compound	system	method	remark	ground-state intrinsic atomic orbital (IAO) charge on the nitrogen atom [e]
Si3N4 on Si(001)	N atom (bonded to 3 Si at 1.75 to 1.78 Å; 2.4 Å from the defect's centre; 1.7 Å into the amorphous Si3N4 from the interface) at an N vacancy (charge +1; 1.6 Å into the amorphous Si3N4 from the interface) in a stack	HSE06	one small model of the interface	-1.08